Formula  Case  Method  Remark  Arrhenius activation energy of desorption of the gaseous product (400 °C) [eV]  Log10 of the rate constant of desorption of the gaseous product in s⁻¹ (400 °C)
amorphous SiO2 with 4.1 OH/nm²  reaction [C2H3O2]* + WF6 → F* + [C2H3O2]WF5 at a full inhibitor layer of acetic acid (bound by AcOH + OH* → C2H3O2* + H2O; 3.4 per nm²), 1.45 nm² supercell, gas pressure 10 Pa  transition-state theory on ωB97M-V//r2SCAN+rVV10  not checked against measurements; one patch of a glass that a learned potential made; the slab has a lower form; with estimated vibrations  1.07  12.0